Crystal; Space group; System; Functional; Remark; Result
MoS2Se6Sn3; P3m1, #156; -; rev-vdW-DF2; -; volume 24.0 Å³/atom
Au8TlZn2; C2/m, #12; -; HISS; -; calculated band gap 0.00 eV
In2Se5; Cc, #9; -3% uniaxial strain along [100], other dimensions held; HSE06+D3(BJ); -; calculated band gap 1.99 eV
Cu5Ru3Ti8; P4mm, #99; -; r²SCAN+rVV10; -; density of states within about 0.4 eV of the Fermi level 0.966 states/eV per atom
PdSi4; Ccce, #68; -; MACE-MPA-0 (machine-learned potential); "doubtful: it relaxed to a cell whose proportions differ from the given one's by over 8%; without LO-TO splitting"; highest zone-center phonon frequency 317 cm-1
CsGeSbCl6; P312; -; r²SCAN+D3(BJ); doubtful: it includes the strain energy of another functional's geometry; formation energy -1.28 eV/atom
γ-zirconium monohydride; -; -0.8% biaxial strain in the (001) plane; GGA-PBEsol; -; lowest optical phonon at the zone centre (negative if imaginary) 143.9 cm⁻¹
Rb2SbScTe4; P2/m, #10; -; r²SCAN; -; formation energy -1.05 eV/atom
Co2Fe9Ni; P4/mmm, #123; -; PBEsol+DMFT; -; "largest lasting moment of a d shell in the paramagnet 2.181 μB; largest instantaneous moment of a d shell 2.550 μB"
Zr2Ti3Ge4; P21/c; +1.6% biaxial strain in the (001) plane; r²SCAN; -; "density of states within about 0.4 eV of the Fermi level 0.590 states/eV per atom; energy relative to the unstrained cell 7.767 meV/atom; mean in-plane stress, positive in tension 4.582 GPa"
pentaniobium trisilicide (Nb5Si3); I4/mcm, #140; +3% uniaxial strain along [100]; r²SCAN; -; "density of states within about 0.4 eV of the Fermi level 0.407 states/eV per atom; energy relative to the unstrained cell 14.86 meV/atom; uniaxial stress, positive in tension 9.639 GPa"
Ni2MnTaO6; R3; -; r²SCAN+rVV10; -; net magnetic moment 0.40 μB/atom